First-principles data

Q: What does DFT-r2SCAN give for FeNiPt [Cmcm]?
A: The magnetic moment is 1.46 μB/atom.

Q: What does DFT-r2SCAN give for TaPt9Sn2 [P-3m1]?
A: The density is 18.68 g/cm³, the cohesive energy is 5.95 eV/atom and the states at Fermi level is 0.38 per eV per atom.